Q: What does HSE06+D3 give for gamma-indium monoselenide (-3% uniaxial strain along [1-100], other dimensions held)?
A: The average nearest-neighbor distance is 2.618 Å, the minimum first-shell distance around Se is 2.617 Å and the longest center-to-vertex distance in the Se coordination polyhedron is 2.629 Å.

Q: What does PBEsol give for trigonal intermetallic GaZn5 [#164] (on the lattice of GaAl5)?
A: The average nearest-neighbor distance is 2.792 Å and the average distance from the Zn site to its 12 nearest neighbors is 2.838 Å.

Task: estimate the r2SCAN result for trigonal In3NAs2 [#156] (on the lattice of In3NP2).
Answer: average nearest-neighbor distance 2.371 Å and average distance from the As site to its 4 nearest neighbors 2.524 Å

Q: What does r2SCAN give for tetragonal intermetallic MoNi [#123] (on the lattice of MoIr)?
A: The average nearest-neighbor distance is 2.753 Å and the average distance from the Ni site to its 12 nearest neighbors is 2.753 Å.

Task: estimate the r2SCAN result for In3AlAs2Bi2 [P3m1] (on the lattice of In3AlAs2Sb2).
Answer: average nearest-neighbor distance 2.644 Å and average distance from the Bi site to its 4 nearest neighbors 2.807 Å

Q: What does r2SCAN give for Zr2VC2N [I4/mmm] (on the lattice of Zr2TaC2N)?
A: The average nearest-neighbor distance is 2.167 Å and the average distance from the V site to its 6 nearest neighbors is 2.253 Å.

Q: What does r2SCAN give for trigonal Bi3Sb2Se [#164] (on the lattice of Bi3Sb2Te)?
A: The average nearest-neighbor distance is 3.177 Å and the average distance from the Se site to its 6 nearest neighbors is 3.180 Å.

Task: estimate the r2SCAN result for V2MoO8 [Cmm2] (+2% uniaxial strain along [001], other dimensions held).
Answer: average nearest-neighbor distance 1.719 Å, minimum first-shell distance around V 1.578 Å and longest center-to-vertex distance in the V coordination polyhedron 2.007 Å

Q: What does r2SCAN give for tetragonal Y2BiO2 (yttrium bismuth oxide) [#139] (+2.4% biaxial strain in the (100) plane, other dimensions held)?
A: The average nearest-neighbor distance is 2.512 Å, the minimum first-shell distance around Y is 2.231 Å and the longest center-to-vertex distance in the Y coordination polyhedron is 2.255 Å.

Q: What does r2SCAN give for rhombohedral Rb2ScInBr6 (rubidium scandium indium bromide) [#146] (on the lattice of K2ScInBr6)?
A: The average nearest-neighbor distance is 2.848 Å and the average distance from the Rb site to its 6 nearest neighbors is 3.526 Å.

Q: What does r2SCAN give for cubic intermetallic ScRhCu4 [#216] (on the lattice of TiRhCu4)?
A: The average nearest-neighbor distance is 2.497 Å and the average distance from the Sc site to its 16 nearest neighbors is 2.806 Å.

Q: What does r2SCAN give for orthorhombic In4P3Bi [#38] (on the lattice of In4As3Bi)?
A: The average nearest-neighbor distance is 2.665 Å and the average distance from the P site to its 4 nearest neighbors is 2.670 Å.

Task: estimate the r2SCAN result for Pb2GeSi7 [Imm2] (on the lattice of Sn2GeSi7).
Answer: average nearest-neighbor distance 2.416 Å and average distance from the Pb site to its 4 nearest neighbors 2.597 Å

Task: estimate the r2SCAN result for cubic KBaV2O6 (potassium barium vanadium oxide) [#225] (on the lattice of KBaTa2O6).
Answer: average nearest-neighbor distance 2.189 Å and average distance from the V site to its 6 nearest neighbors 2.021 Å

Task: estimate the r2SCAN result for orthorhombic InS (indium monosulfide) [#58] (+1% biaxial strain in the (001) plane, other dimensions held).
Answer: average nearest-neighbor distance 2.537 Å, minimum first-shell distance around S 2.537 Å and longest center-to-vertex distance in the S coordination polyhedron 2.559 Å

Q: What does r2SCAN give for Ga2NP [Pmc21] (on the lattice of Al2NP)?
A: The average nearest-neighbor distance is 2.042 Å and the average distance from the Ga site to its 2 nearest neighbors is 1.978 Å.

Q: What does HSE06 give for trigonal TlNaAg2Se2 (thallium sodium silver selenide) [#164] (on the lattice of KNaAg2Se2)?
A: The average nearest-neighbor distance is 2.862 Å and the average distance from the Tl site to its 12 nearest neighbors is 3.483 Å.

Q: What does r2SCAN give for tetragonal LaAgMo2O8 (silver lanthanum molybdate) [#82] (+3% biaxial strain in the (001) plane, other dimensions held)?
A: The average nearest-neighbor distance is 1.907 Å, the minimum first-shell distance around O is 1.780 Å and the longest center-to-vertex distance in the O coordination polyhedron is 1.783 Å.

Q: What does r²SCAN+D3(BJ) give for monoclinic NbCdI4 (niobium cadmium iodide) [#12] (on the lattice of VCdI4) (remark: doubtful: the cells may be in different spin or electronic states, so their differences needn't come from the stated change)?
A: The average nearest-neighbor distance is 2.859 Å and the average distance from the Nb site to its 6 nearest neighbors is 2.865 Å.

Task: estimate the r2SCAN result for Hg2CdSeTe2 [Cm] (on the lattice of Hg2ZnSeTe2).
Answer: average nearest-neighbor distance 2.662 Å and average distance from the Cd site to its 4 nearest neighbors 2.721 Å

Q: What does r2SCAN give for Ti3MoCuNi [I4/mmm] (+2% biaxial strain in the (110) plane, other dimensions held)?
A: The average nearest-neighbor distance is 2.661 Å, the minimum first-shell distance around Cu is 2.671 Å and the longest center-to-vertex distance in the Cu coordination polyhedron is 3.195 Å.

Task: estimate the r2SCAN result for cubic intermetallic Rh2CuV [#225] (on the lattice of Rh2CuPb).
Answer: average nearest-neighbor distance 2.711 Å and average distance from the V site to its 8 nearest neighbors 2.711 Å

Task: estimate the r2SCAN result for Ag5Cu3 [P4/mmm] (+1.5% uniaxial strain along [110], other dimensions held).
Answer: average nearest-neighbor distance 2.678 Å, minimum first-shell distance around Ag 2.689 Å and longest center-to-vertex distance in the Ag coordination polyhedron 3.141 Å

Q: What does r2SCAN give for Ruddlesden-Popper Ba2SnO4 [I4/mmm] (+1.6% biaxial strain in the (001) plane, other dimensions held)?
A: The average nearest-neighbor distance is 2.248 Å, the minimum first-shell distance around O is 2.060 Å and the longest center-to-vertex distance in the O coordination polyhedron is 2.113 Å.